First-principles data

Al7As3P4 [R3m, No. 160] by r²SCAN => calculated band-gap energy 1.56 eV
CaSn2O5 [C2/c, No. 15] by HSE06 => calculated band-gap energy 3.31 eV